First-principles data

When the Li–O center in Ga<sub>22</sub>In<sub>14</sub>N<sub>36</sub> (layer thickness 10 nm) is calculated with VASP (PBE+U), the level above the valence edge is 0.6923 eV, the barrier to electron capture is 0.198 eV, the log10 of the SRH lifetime is -7.11 s and the log10 of the internal quantum efficiency at 10 A/cm² is 1.57 %.